DFT results

CdCl(OH) homobilayer
functional: r2SCAN+rVV10
shear stiffness: 12.3 GPa/nm
gap between the layers' outermost nuclei: 1.956 Å